Computed values

Crystal	Symmetry	Case	Functional	Remark	Result
MoMnAs(110) slab	F-43m, No. 216	11.9 Å film	LDA	-	maximum local spin moment 2.731 μ_B
Al2MnWO8	Cmmm, No. 65	neutral aluminum on the tungsten site, 48-atom cell, from the pure elements	rMS-RPBEl	doubtful: it includes the strain energy of another functional's geometry	E_f 2.2 eV
MnIr8	I4/mmm, No. 139	neutral iridium vacancy (next to 11 Ir and 1 Mn), 27-atom cell	r²SCAN	doubtful	net magnetic moment of the simulation cell (spin only) 4.922 μ_B
TiMo3Ga2C2	P3m1, No. 156	-	HSE06	-	calculated band-gap energy 0.0 eV
SrPtSn3	Fmm2, No. 42	-	PBEsol	-	volume per atom 26 Å3/atom
AgCrTe2(11-20) slab	R-3m, No. 166	5.9 Å film	HSE06	-	maximum local spin moment 3.696 μ_B
Rh3CoRu3Ti	Pmm2	-	r²SCAN	-	net magnetization 0.2 Bohr magnetons per atom
SrPdSb	P63/mmc	Au substituting for Pd, 1 in 12	r²SCAN	-	electronic density of states near the Fermi level (within about 0.4 eV) 0.532 states/eV per atom
VCo2Pt	P4/mmm, No. 123	neutral vanadium vacancy, 32-atom cell	r2SCAN+rVV10	doubtful	electronic density of states near the Fermi level (within about 0.4 eV) 0.686 states/eV per atom; spin polarization near EF -78.21 %; net magnetic moment of the simulation cell (spin only) 12 μ_B; maximum local spin moment 1.611 μ_B
Ce2GeCl2	P-3m1, No. 164	-	HSE06+D3(BJ)	-	maximum local spin moment 0.979 μ_B
ScRuAl5	P4/mmm, No. 123	gold-for-ruthenium substitution, 1 in 4	r²SCAN	-	lattice parameter a 4.222 Å; lattice constant c 6.730 Å; average nearest-neighbor distance at the 8-coordinate dopant site 2.588 Å; relative change in volume per atom 1.181 %
Ba3SiCl2	Immm, No. 71	tellurium-for-chlorine substitution, 1 in 10	HSE06	doubtful: it includes the strain energy of another functional's geometry	substitution energy E_sub 0.8 eV